Calculated properties

DD-RSH-CAM gives K2MnBr4 [I4/mmm] (remark: not the ground state) a maximum atom-resolved spin moment of 4.689 μB.

r²SCAN+rVV10 predicts that PdS2Br6 [P-1] (at 4 GPa) has a first-shell S bond distance (max.) of 2.291 Å and a ΔV/V0 of -14.36 %.

N12 predicts that Ir4Fe [R-3m] has a magnetic moment per atom of 0.5 Bohr magnetons per atom.

WC predicts that Pb4SnSe2Te3 [Imm2] (+4.5% biaxial strain in the (010) plane, other dimensions held) has a calculated E_gap of 0.6 eV.